r2SCAN run on (110)-oriented Hf₄TiN₅ surface (space group I4/m), outermost layer HfN, subsurface TiN and, on the other side, outermost layer HfN, subsurface HfN, HfN and TiN finished: surface energy averaged over both terminations = 2.22 J/m², half the trace of the mean surface stress tensor (tensile positive) = 2.4 N/m
r²SCAN+rVV10 run on (110)-oriented C₁₃H₉MnNO₅ surface (space group Imma), outermost layer 3 H (out of C₂H₃), subsurface O, 2 C (out of 3 C), CONH, H, 3 C, C₂H₂ (out of C₂H₃) and C and, on the other side, outermost layer H (out of C₂H₃), subsurface O, H, C (out of 3 C), 2 C (out of C₂H₃) and C finished: surface energy averaged over both terminations = 0.25 J/m², half the trace of the mean surface stress tensor (tensile positive) = 0.3 N/m
r2SCAN run on UCr2Al20 (space group Fd-3m), (100) surface, ending in half a plane of Al over Al and, on the other side, ending in half a plane of Al over 2 Al finished: surface energy averaged over both terminations = 1.28 J/m², half the trace of the mean surface stress tensor (tensile positive) = 1.7 N/m
r2SCAN run on (10-10)-oriented YNiSn surface (space group P-62m), outermost layer YNiSn, subsurface Sn and, on the other side, outermost layer Sn, subsurface Ni finished: surface energy averaged over both terminations = 1.37 J/m², half the trace of the mean surface stress tensor (tensile positive) = 1.3 N/m